Computed values

[HSE06] barium tantalum vanadium oxide (Ba3Ta2VO9) [P-3m1], (0001)-oriented surface, terminated by a half-occupied layer of V, with Ba beneath, from the bulk band edges: E_vac − E_VBM = 2.83 eV
[r2SCAN+rVV10] sodium ytterbium cadmium antimonide (Na2YbCdSb2) [Pmc21], (001)-oriented surface, terminated by a half-occupied layer of Na, with Cd beneath: E_vac − EF = 3.56 eV